HSE06 on r²SCAN geometries predicts that an O atom (bonded to 4 Zn; 3.64 Å from the defect) at an O vacancy (charge 0; the missing O was bonded to 1 In and 2 Ga; nearest metals Ga at 1.5 Å, In at 1.9 Å, Ga at 2.7 Å, Zn at 3.2 Å and Zn at 3.3 Å) in amorphous InGaZnO₄ with a low mass density of 4.75 g cm⁻³ (remark: such values missed their lab check; a learned potential made the glass) has a quadrupole coupling C_Q of ¹⁷O of 3.25 MHz.